First-principles data

- Hg1 O5 Ti2 (#2): r²SCANh theoretical least direct gap 4.40 eV, theoretical band gap with spin-orbit coupling 4.34 eV, density 4.08 g/cm³, energy above competing phases 72 meV/atom
- Ba7 C6 Ca1 N20 O15 Si12 Sr1 (#1): PBE0 theoretical least direct gap 5.83 eV, theoretical band gap with spin-orbit coupling 5.73 eV, density 3.58 g/cm³, energy above competing phases 27 meV/atom
- Ca2 I5 Tl1 (#63): HSE06 theoretical least direct gap 4.54 eV, theoretical band gap with spin-orbit coupling 3.75 eV, density 4.49 g/cm³, energy above competing phases 13 meV/atom
- Re2SeS3 (P-1): HSE06 theoretical least direct gap 1.46 eV
- Hf4TeO11 (P-1): HSE06 theoretical least direct gap 4.23 eV, density 7.16 g/cm³
- As3 Cd3 Ge1 Hg3 Rb1 S12 (#146): HSE06 theoretical least direct gap 2.77 eV
- 3R-copper aluminum oxide: HSE06 theoretical least direct gap 3.98 eV
- gadolinium tungstate (#230): HSE06 theoretical least direct gap 6.24 eV, density 5.12 g/cm³, energy above competing phases 21 meV/atom; vs observed: Gd2W3O12 (C2/c): density 7470 kg/m³
- Mo6 S8 Zr1 (#2): HSE06 theoretical least direct gap 1.07 eV, theoretical band gap with spin-orbit coupling 0.91 eV
- K8Bi3Ta5O24 (R-3m): HSE06 theoretical least direct gap 2.85 eV, density 6.05 g/cm³, energy above competing phases 30 meV/atom
- Cu1 O8 Ta3 (#14): HSE06 theoretical least direct gap 2.93 eV
- Gd2Y2O4TeF2 (P21/c): HSE06 theoretical least direct gap 2.40 eV
- As1 Ga1 Ge1 (#156): HSE06 theoretical least direct gap 1.18 eV
- Ca4 Pb1 Te5 (#166): HSE06 theoretical least direct gap 2.42 eV
- Bi1 S3 Sb1 Se1 (#12): HSE06 theoretical least direct gap 1.71 eV
- Rb2 Sn1 Te4 (#12): r²SCAN+rVV10 theoretical least direct gap 0.92 eV
- O5 Ta1 V1 (#9): r²SCAN+U theoretical least direct gap 2.89 eV
- Mg2ZnN2 (I4/mmm): r²SCANh theoretical least direct gap 1.46 eV, density 3.99 g/cm³, energy above competing phases 71 meV/atom
- Li2Ti3Pd2CuIn3 (I-4m2): HSEsol theoretical least direct gap 0.47 eV, theoretical band gap with spin-orbit coupling 0.34 eV, density 7.36 g/cm³, energy above competing phases 64 meV/atom
- Ag2CuO4 (P21/c): HSE06 theoretical least direct gap 1.81 eV, density 6.74 g/cm³, energy above competing phases 221 meV/atom
- Sb2 Zn1 (#14): HSE06 theoretical least direct gap 0.90 eV
- Cs3 Sb1 Te4 (#62): HSE06 theoretical least direct gap 1.52 eV
- β-selenium dioxide: r²SCAN+rVV10 theoretical least direct gap 4.39 eV
- hafnium titanate (#4): HSE06 theoretical least direct gap 4.19 eV, theoretical band gap with spin-orbit coupling 4.14 eV; vs observed: HfTiO4 (orthorhombic, Pbcn): optical gap 3.42 eV (film, annealed, indirect allowed transition, XPS Hf:Ti 0.38:0.62, optical absorption)
- As2 Pt1 Sr4 (#122): HSE06 theoretical least direct gap 1.62 eV, density 5.53 g/cm³, energy above competing phases 27 meV/atom
- Cl3 Cs1 (#62): HSE06+D3 theoretical least direct gap 4.20 eV, theoretical band gap with spin-orbit coupling 4.14 eV, density 3.01 g/cm³, energy above competing phases -22 meV/atom
- Ag1 Al1 Te4 Zn2 (#121): r²SCAN theoretical least direct gap 1.58 eV
- gallium oxyhydroxide (#31): HSE06 theoretical least direct gap 3.65 eV; vs observed: GaO(OH) (α, orthorhombic, Pnma): optical gap 5.27 eV (direct allowed, sol-gel film on quartz annealed at 300 C, UV-VIS absorption)
- RbPrCdSe3 (Cmcm): HSE06 (remark: 4f levels left out) theoretical least direct gap 2.85 eV
- Ba1 Pb1 Sr2 Te4 (#47): HSE06 theoretical least direct gap 2.21 eV
- Ba10 O31 Ru6 (#157): HSE06 theoretical least direct gap 1.18 eV
- Ga2 In1 N3 (#9): HSE06 theoretical least direct gap 1.96 eV, theoretical band gap with spin-orbit coupling 1.95 eV